Simulation summary

Formula; Symmetry; Theory; Remark; Energy of formation [eV/atom]
Ga2HfIr4Ti; Cmmm, no. 65; PET-OMat-S (machine-learned potential); -; -0.79
AsGa3PSb; Cm, no. 8; MS0; doubtful: it includes the strain energy of another functional's geometry; -0.25
Ge5Sn; Cmc21, no. 36; DFT (r2SCAN); -; 0.04
La6GaSb2; P-62m; DFT (PBEsol); -; -0.74
Ag4Au; R-3m, no. 166; hybrid DFT (HSE06); doubtful: it includes the strain energy of another functional's geometry; -0.01
TaWMoSe6; Cm; r2SCAN+D3(BJ); -; -0.76
MnNi3Se3Te; R3m, no. 160; MS1; doubtful: it includes the strain energy of another functional's geometry; -0.22
CsRbSe4Y2; P-6m2, no. 187; mBEEF; doubtful: it includes the strain energy of another functional's geometry; -1.96
MgAgCl3; P-31m; DFT-LDA; doubtful: it includes the strain energy of another functional's geometry; -1.47
wurtzite-derived N2TiZn; -; DFT (PBEsol); -; -0.94
Al8AsCd2P5Sb2Se2; Pm, no. 6; WC; doubtful: it includes the strain energy of another functional's geometry; -0.45
WVO4; Pbcn; MS1; "not the ground state; doubtful: it includes the strain energy of another functional's geometry"; -2.23